DFT results

[r2SCAN+rVV10] amorphous Si3N4 with 4.3 NH2 and 4.3 NH per nm², Cl atom (bonded to Si; Cl-Si 2.20 Å; one of 2 alike) of intact adsorbed Si2Cl6, coverage 0.86 per nm² (remark: one small patch, and a learned potential made the glass; the surface is metastable, as it has a lower form): vertical position with respect to the top non-H surface atom prior to adsorption = 1.8 angstrom
[r2SCAN+rVV10] Si(100)-p(2×2) (clean, buckled dimers), Cl atom (bonded to Si; Cl-Si 2.08 Å; one of 4 alike) of intact adsorbed Si2Cl6, coverage 0.85 × 10¹⁴ cm⁻² (remark: at best metastable, as a reacted form is lower): vertical position with respect to the top non-H surface atom prior to adsorption = 2.5 angstrom
[r2SCAN+rVV10] fully H-covered 4H-SiC(0001) (one adatom on each surface Si site), Cl atom (in Cl3Hf; bonded to Hf; Cl-Hf 2.33 Å) of the adsorbed product of the step Si-H* + HfCl4 → Si-HfCl3* + HCl, coverage 1.02 × 10¹⁴ cm⁻² (remark: the product may have lower forms): vertical position with respect to the top non-H surface atom prior to adsorption = 3.8 angstrom
[r2SCAN+rVV10] clean RuAl(110), F atom (in F5Mo; bonded to Mo, and to Al of the surface; F-Mo 2.06 Å, F-surface Al 1.84 Å) of reacted MoF6 (split into F5Mo (on Al and Ru) and F (on Al and Ru)), coverage 1.00 × 10¹⁴ cm⁻² (remark: other products may be lower): vertical position with respect to the top non-H surface atom prior to adsorption = 1.9 angstrom
[r2SCAN+rVV10] (101) face of alpha-cristobalite (SiO₂) bearing 4.9 silicon-bonded CH₃ groups per square nanometer, F atom (in C4F6; bonded to C; F-C 1.37 Å; one of 3 alike) of reacted hexafluorobutadiene (turned into C5H3F6 (with CH3 from the slab, on Si)), coverage 0.61 × 10¹⁴ cm⁻² (remark: other products may be lower): vertical position with respect to the top non-H surface atom prior to adsorption = 1.7 angstrom
[r2SCAN+rVV10] surface-hydroxylated m-ZrO₂(1̄11) (4.5 OH_br/nm²), Cl atom (in C3H7Cl2Si; bonded to Si, and to Zr of the surface; Cl-Si 2.20 Å, Cl-surface Zr 2.74 Å) of reacted Si(nPr)Cl3 (split into C3H7Cl2Si (on O and Zr) and Cl (on Zr)), coverage 0.75 × 10¹⁴ cm⁻² (remark: other products may be lower): vertical position with respect to the top non-H surface atom prior to adsorption = 1.4 angstrom
[r2SCAN+rVV10] bare Mo(110), C atom (bonded to 3 F and C; C-F 1.34 to 1.36 Å, C-C 1.51 Å) of intact adsorbed hexafluoroacetylacetone (enol), coverage 0.89 per nm²: vertical position with respect to the top non-H surface atom prior to adsorption = 3.2 angstrom
[r2SCAN+rVV10] clean α-Al₂O₃(0001), F atom (bonded to W, and to Al of the surface; F-W 2.09 Å, F-surface Al 1.80 Å) of intact adsorbed WF6, coverage 0.73 × 10¹⁴ cm⁻² (remark: partly dissociated, with a bond stretched by over 18%; at best metastable, as a reacted form is lower; a bond of the surface opens): vertical position with respect to the top non-H surface atom prior to adsorption = 2.0 angstrom
[r2SCAN+rVV10] 0.25 ML O(hcp)/Ru(0001)-(2×2), F atom (in a molecule with no bond to the surface; bonded to Cl; F-Cl 1.70 Å) of intact adsorbed ClF3, coverage 0.99 × 10¹⁴ cm⁻² (remark: partly dissociated, with a bond stretched by over 18%; at best metastable, as a reacted form is lower): vertical position with respect to the top non-H surface atom prior to adsorption = 3.4 angstrom
[r2SCAN+rVV10] bare W(110), C atom (in C8H10O2Ru; bonded to O and Ru, and to 3 W of the surface; C-O 1.38 Å, C-Ru 2.10 Å, C-surface W 2.05 to 2.33 Å) of reacted tricarbonyl(2,3-dimethylbutadiene)ruthenium (split into C8H10O2Ru (on W) and CO (on W)), coverage 0.88 per nm² (remark: other products may be lower): vertical position with respect to the top non-H surface atom prior to adsorption = 1.4 angstrom
[r2SCAN+rVV10] clean C54 TiSi₂(001) surface, F atom (in F3S; bonded to S; F-S 1.73 Å) of reacted SF6 (split into F3S (on Si) and 3 × F (on Ti)), coverage 0.64 × 10¹⁴ cm⁻² (remark: the thin slab distorts; the surface is metastable, as it has a lower form; other products may be lower): vertical position with respect to the top non-H surface atom prior to adsorption = 4.4 angstrom
[r2SCAN+rVV10] bare amorphous InGaZnO4, Cl atom (bonded to Ta; Cl-Ta 2.26 Å; one of 2 alike) of intact adsorbed TaCl5, coverage 0.86 per nm² (remark: one small patch, and a learned potential made the glass; partly dissociated, with a bond stretched by over 18%; a bond of the surface opens): vertical position with respect to the top non-H surface atom prior to adsorption = 2.5 angstrom
[r2SCAN+rVV10] bare Ir(111), N atom (bonded to 2 C and Ta; N-C 1.45 Å, N-Ta 2.08 Å) of intact adsorbed Ta(NMe2)5, coverage 0.98 per nm² (remark: partly dissociated, with a bond stretched by over 18%): vertical position with respect to the top non-H surface atom prior to adsorption = 4.5 angstrom
[r2SCAN+rVV10] TiN(111) covered by 2/3 ML O + 1/3 ML OH, both on the N sites that continue the bulk lattice, Cl atom (bonded to Mo, and to Ti of the surface; Cl-Mo 2.61 Å, Cl-surface Ti 2.39 Å) of intact adsorbed MoOCl4, coverage 1.08 × 10¹⁴ cm⁻² (remark: an idealized termination; a bond of the surface opens): vertical position with respect to the top non-H surface atom prior to adsorption = 2.7 angstrom